Compound  System  Method  Remark  Result
bare tetragonal SrTiO3(001), TiO2-ended  ordered monolayer of the thiol C4H10S (R-SH → RS* + H*, R = butyl, H* on a surface anion), surface density 4.95 molecules per nm², 3 in each cell  r2SCAN+rVV10 on rev-vdW-DF2 geometries  not checked against measurements; protons moved, so the layer isn't quite the equation's product  reaction energy per molecule relative to the uncoated surface and gas-phase molecules (negative = favorable) -1.45 eV
bare Ta(110)  ordered monolayer of the thiol C12H23F3S (R-SH → RS* + ½ H2, R = 12,12,12-trifluorododecyl), 4.35 molecules per nm², 1 per cell  BEEF-vdW on rev-vdW-DF2 geometries  not checked against measurements  reaction energy per molecule relative to the uncoated surface and gas-phase molecules (negative = favorable) -3.36 eV; surface work function prior to functionalisation 5.01 eV
clean Al(111)  ordered monolayer of the thiol C10H5F17S (R-SH → RS* + ½ H2, R = 1H,1H,2H,2H-perfluorodecyl), surface density 3.63 molecules per nm², 1 in each cell  rev-vdW-DF2  not checked against measurements; a thicker slab binds a little more weakly  reaction energy per molecule relative to the uncoated surface and gas-phase molecules (negative = favorable) -1.82 eV; ΔE_rxn per unit area (vs uncoated surface + gas, negative if exothermic) -6.6 eV/nm²
bare Ru(0001)  ordered monolayer of the carboxylic acid C12H22O2 (R-COOH → RCOO* + ½ H2, R = undec-10-enyl), 4.54 molecules per nm², 2 per cell  rev-vdW-DF2  not checked against measurements  reaction energy per molecule relative to the uncoated surface and gas-phase molecules (negative = favorable) -2.15 eV; ΔE_rxn per unit area (vs uncoated surface + gas, negative if exothermic) -9.8 eV/nm²; surface work function prior to functionalisation 5.34 eV